[harmonic transition-state theory on RPBE//rev-vdW-DF2] elementary step WCl6* + * → WCl5* + Cl* on tetragonal WSi2(112) with Si termination (remark: the barrier may be too low, as DFT didn't follow the whole path): log10(k_1/s⁻¹), forward step, T = 200 °C = 12.9, log10(k_1/s⁻¹), forward step, T = 300 °C = 12.8, log10(k_1/s⁻¹), forward step, T = 400 °C = 12.8, log₁₀(k_−1/s⁻¹), reverse step, per site with θ = 1 for each reacting adsorbate, T = 300 °C = 3.8, log10 of the reactive uptake coefficient per gas-surface collision at T = 300 °C = 0.0
[harmonic transition-state theory on optB88-vdW//rev-vdW-DF2] the reaction Ru(EtCp)2* → Ru(EtCp)* + (EtCp)* on Ru(0001) precovered with 7.5 NH per nm², 1.59 nm² cell (remark: the same calculation in rev-vdW-DF2 missed its lab check on clean surfaces' barriers; a lower path, on which other bonds change too, may exist; the path may rise further; only an estimate, as no saddle converged; may be too fast, as any rise to the separated fragments isn't counted): log10(k_1/s⁻¹), forward step, T = 200 °C = -10.3, log10(k_1/s⁻¹), forward step, T = 300 °C = -6.1, log10(k_1/s⁻¹), forward step, T = 400 °C = -3.1, log10(s_r) at 300 °C, with s_r the reactive sticking coefficient without blocking by the layer = -12.8
[HSE06] 4H-silicon carbide, technetium atom occupying a silicon lattice site (Tc_Si), minimum-energy configuration at every charge state (remark: not checked against measurements): relaxation volume of the defect with charge 0 = 6.1 Å^3, rate of change of formation energy with (001) in-plane biaxial tensile strain at charge 0 = -185 meV/%, strain derivative of the defect formation energy for uniaxial stress along [100] (tensile strain positive), charge state 0, minimum over defect orientations = -80 meV/%, strain derivative of the defect formation energy for uniaxial stress along [100] (tensile strain positive), charge state 0, maximum over defect orientations = -59 meV/%
[GGA-PBEsol] tantalum metal in #229, [001] step on the (110) surface, no reconstruction, monolayer-high, from the (750) vicinal surface with 13.9 Å wide terraces (remark: such dipoles came out smaller than the few measured ones): dipole moment per step-edge period μ_step (positive for a work function decrease) = 0.455 D
[LDA on r2SCAN geometries] carbon in #227, slip by 1/6[11-2] on the (111) plane, glide set, ε_xx = ε_yy = −2% with z along the slip-plane normal (remark: not checked against measurements): γ_usf with in-plane atomic positions held fixed and relaxation along the plane normal = 6422 mJ/m², γ-surface energy at the full slip vector, atoms relaxed only perpendicular to the slip plane = 149 mJ/m²
[ωB97M-V/C-PCM//B3LYP-D4] aqueous cleavage of the Si-O bond of SiH-O at a corner of the cage Si4O6, whose other corners bear H (a cluster model of hydrogen silsesquioxane) by F⁻, extra explicit waters: 3, etchant: 1 M, mechanism: associative (remark: this method missed its lab check; rough, as its top isn't a saddle): Δ‡G at 25 °C (greatest increase from the reactants or any preceding local minimum) = 46.7 kJ mol⁻¹, per-bond log10 TST rate (rate in s⁻¹) for 1 M etchant at T = 25 °C = 4.6
[LAK + Boltzmann transport with a constant mean free path] D1a WNi4, relaxed using the r2SCAN functional (remark: the same calculation in r2SCAN missed its lab check): Hall carrier concentration n_H at 295 K (from the magnitude of the mean R_H) = 5.46 ×10²² cm⁻³, μ_H(295 K) per nm of mean free path = 0.923 cm²/Vs
[HSE06] wurtzite GaN in P63mc, As on N's site next to a vacancy of Ga, charge -2, spin 1/2, about Cs symmetry, nucleus: Ga with 4 N at 1.87 to 1.97 Å, 3.38 Å from the atom with the most spin, mean of 2 alike (remark: the isotropic part lacks core polarization): ⁶⁹Ga isotropic hyperfine coupling = -19.9 MHz, Ga-69 dipolar hyperfine constant A_dip (A∥ = A_iso + 2A_dip) = -0.21 MHz
[scalar-relativistic CCSD(T)] free pair of neutral calcium and thallium atoms, collision treated classically, repulsive wall only, lowest state found, as a function of relative translational energy (remark: not checked against measurements): transport cross-section σ_tr at E = 100 eV = 4.92 Å², transport cross-section σ_tr at E = 300 eV = 2.96 Å², transport cross-section σ_tr at E = 1000 eV = 1.60 Å², transport cross-section σ_tr at E = 3000 eV = 0.833 Å²
[LAK on r2SCAN geometries] amorphous indium zinc oxide with an atomic In:Zn ratio of 1:3, O atom (bonded to 4 Zn; 3.57 Å from the defect) at interstitial H (charge -1; as a hydroxyl; nearest metals Zn at 2.2 Å, Zn at 2.3 Å, Zn at 2.4 Å, Zn at 2.6 Å and In at 2.8 Å) (remark: such values missed their lab check; a learned potential made the glass; it may ionize in a larger cell; metals trap two of the electrons, and in HSE06 such forms are almost never as stable as charge +1): C_Q (e²qQ/h) of ¹⁷O = 2.38 MHz
[ωB97M-V//ωB97X-D3(BJ)] ion-pair production in the gas phase (e + CHFClBr → CHFBr⁺ + Cl⁻ + e) (remark: not checked against measurements): E_th (thermochemical, 0 K) = 8.13 eV
[r2SCAN + Boltzmann transport with electron-phonon scattering] Ni2AuSn4 in #166 (remark: this method missed its lab check): phonon-limited electrical resistivity along a at 295 K = 7.83 uOhm cm, ρ_ph along the c axis at 295 K = 19.2 uOhm cm, phonon-limited electrical resistivity at 295 K from the direction-averaged conductivity = 9.76 uOhm cm, phonon-limited electron mean free path at 295 K, calculated as ρλ divided by the phonon-limited resistivity = 13.1 nm
[ωB97M-V//r2SCAN+rVV10] alpha-AlF3 (01-12) slab with one surplus AlF3 formula unit on the surface, reaction Al* + 3 F* + PMe3(g) → AlF3(PMe3)(g) at the added Al atom (originally bonded to 5 F), A = 1.92 nm² per surface cell (remark: not checked against measurements): net reaction energy per atom removed = 1.79 eV
[ωB97M-V/SMD//B3LYP-D4] cleavage of the Ge–Si bond by HF in water for the Ge(SiH3)(OH)2-SiH3 cluster model of SiGe, extra explicit waters: 3, etchant: 1 M, mechanism: associative (remark: this method missed its lab check; ωB97M-V's barriers for Ge and SiGe are far above those from measured etch rates): Δ‡G at 25 °C (greatest increase from the reactants or any preceding local minimum) = 148.5 kJ mol⁻¹, per-bond log10 TST rate (rate in s⁻¹) for 1 M etchant at T = 25 °C = -13.2, per-bond log_10(k_TST/L mol⁻¹ s⁻¹) at 25 °C in the dilute limit = -13.2
[ωB97X-D3(BJ)] gas-phase conversion of Ti(CH3)Cl3 to Ti(SiH3)Cl3 via silylation by Si2H6 with release of SiH3CH3: r_Ti–Si (new bond in product 1) = 2.51 Å, Ti-Si Mayer BO (bond formed, product 1) = 0.97, q_Hirshfeld(Ti) in product 1 = 0.35 e, distance between the newly bonded Si and C atoms in the second product = 1.87 Å, BO_Mayer(Si–C) of the new bond in product 2 = 1.10, partial atomic charge of silicon in the second product (Hirshfeld method) = 0.31 e
[ωB97M-V/SMD//B3LYP-D4] the aqueous cleavage of the Ge-H bond of Ge(SiH3)2(OH)-H (a cluster model of SiGe) by HF2⁻, 3 further explicit waters, etchant at 1 mol/L, direct path with no adduct (remark: this method missed its lab check; ωB97M-V's barriers for Ge and SiGe are far above those from measured etch rates): Δ‡G at 25 °C (greatest increase from the reactants or any preceding local minimum) = 109.3 kJ mol⁻¹, per-bond log10 TST rate (rate in s⁻¹) for 1 M etchant at T = 25 °C = -6.4, per-bond log_10(k_TST/L mol⁻¹ s⁻¹) at 25 °C in the dilute limit = -6.4